Calculated properties

| Crystal | System | Functional | Transition-state level on the energy profile, with the gas-phase reactant as zero [eV] |
|---|---|---|---|
| SiH3Cl* → SiH2Cl* + H* step on RhSi(011) with Si termination, MnP prototype, axes b < a < c, and 8.8 Cl per nm² preadsorbed | in-plane cell area 1.58 nm² | RPBE//rev-vdW-DF2 | 1.76 |